{"compound": "reaction Mo(PF3)6* → Mo(PF3)5* + PF3* on Si-terminated tetragonal MoSi2(112) precovered with 1.8 PF3 per nm²", "system": "1.65 nm² cell", "method": "harmonic transition-state theory on RPBE//rev-vdW-DF2", "remark": "the layer rearranges into a lower form than its reference; counts from the reactant's rearranged layer; may be too fast, as any rise to the separated fragments isn't counted; the reactant is unbound in this method, so this means little", "lg(k_fwd/s⁻¹) at 200 °C": -3.6, "lg(k_fwd/s⁻¹) at 300 °C": -0.7, "lg(k_fwd/s⁻¹) at 400 °C": 1.4}
{"compound": "Ti(OH)F2-OTi(OH)3 cluster model of TiO2 at the fourth transition state of its aqueous Ti-O bond cleavage by H3PO4", "system": "3 further explicit waters, etchant at 1 mol/L, a path on which the metal first binds the new group; at this point: Ti-O breaks", "method": "ωB97M-V/SMD//B3LYP-D4", "Wiberg index of the scissile Ti–O bond to the leaving group": 0.05, "charge of the central Ti in Knizia's intrinsic atomic orbital scheme [e]": 1.58, "IAO partial charge of the leaving oxygen atom [e]": -0.77}
{"compound": "added Ni atom in a-La2Hf2O7", "system": "mean over cells' lowest sites", "method": "r²SCAN+rVV10 on r²SCAN geometries", "remark": "not checked against measurements; a learned potential made the glass", "E(3+/2+) - E_VBM [eV]": 0.61, "E(2+/+) - E_VBM [eV]": 1.90, "E(+/0) - E_VBM [eV]": 2.66, "E(0/-) - E_VBM [eV]": 3.61}
{"compound": "monoclinic hafnium dioxide", "space_group": "P21/c", "system": "(Zr_Hf + La_Hf) complex, charge +2, spin 3/2, about C1 symmetry, nucleus: O with 3 Hf at 2.13 to 2.28 Å and 1 O at 2.37 Å, with the most spin", "method": "r²SCAN on HSE06 geometries", "remark": "in a test radical the isotropic part was over 25% off the all-electron value", "isotropic hyperfine parameter a for ¹⁷O [MHz]": -27.2, "anisotropic part b of the ¹⁷O hyperfine interaction (A∥ = a_iso + 2b) [MHz]": -34.2}
{"compound": "monoclinic gallia", "system": "point defect Hg_Ga, charge +1, spin 1, on the Ga site with 6 O at a mean 2.00 Å, about Cs symmetry, nucleus: O with 2 Ga at 1.83 Å and 1 Hg at 2.09 Å, 2.09 Å from the atom with the most spin", "method": "r²SCAN on HSE06 geometries", "remark": "in a test radical the isotropic part was over 25% off the all-electron value", "isotropic hyperfine parameter a for ¹⁷O [MHz]": -36.7, "anisotropic part b of the ¹⁷O hyperfine interaction (A∥ = a_iso + 2b) [MHz]": -14.2}
{"compound": "bare (110) facet of InAs", "system": "band of the rock of CH3 bonded to Si (the highest in wavenumber of 3 such; 3 modes per cell) at the reacting site after the step SiMe3(NMe2) → SiMe3* + NMe2*, 1.6 nm² cell", "method": "r²SCAN+rVV10", "remark": "the product may have lower forms", "harmonic wavenumber of the lowest mode in the band [1/cm]": 840, "ν̃_harm of the band's highest-wavenumber component [1/cm]": 878}
{"compound": "β-Si3N4(0001) with 6.0 NH2 and 6.0 NH per nm²", "system": "etch step (*N)2(*NH)SiCl + HF(g) + H2O(g) → (*N)2(*NH)SiF + HCl(g) + H2O(g) (HF replacing Cl, with H2O as the proton's relay), 1.50 nm² cell", "method": "HSE06-D3(BJ)//r²SCAN+rVV10 with a CCSD(T) cluster correction", "remark": "r2SCAN+rVV10 missed its lab check on barriers; a higher saddle may lie on the way", "activation energy from the adsorbed state [eV]": 2.25}
{"compound": "amorphous Ga-Zn oxide (Ga:Zn = 1:1)", "system": "O atom (neighbours Ga at 1.87 Å (which has 4 O), Zn at 1.99 Å (4 O), Zn at 2.04 Å (4 O), Zn at 2.08 Å (4 O)), defect-free, quenched sample 8, 1 eV broadening, energy scale calibrated to ZnO's measured peak", "method": "LAK with a full core hole on r²SCAN geometries", "remark": "not checked against measurements; a learned potential made the glass", "O K-edge XANES peak height (absolute cross section, peak 1 of 2) [Mb]": 1.27, "absolute height of the 2nd of 2 peaks in the oxygen K-edge absorption spectrum [Mb]": 0.81}